Crystal, Space group, Functional, Magnetic moment [μ_B/atom]
La₃Zn₃HfTaO₁₂, Ia3̄, r²SCAN, 0.0